RbAsH$_{2}$ in Imm2 by PBEsol+SOC -> calculated E$_{g}$^dir 1.419 eV